DFT results

Calculations on rhombohedral RbCaI₃ (space group R3̄c) with r²SCAN+rVV10 yield an energy of formation of -1.78 eV per atom.